Calculated properties

At the r2SCAN meta-GGA level, Sr2CrTaO6 (space group No. 87) shows an E_f of -3.16 eV atom⁻¹.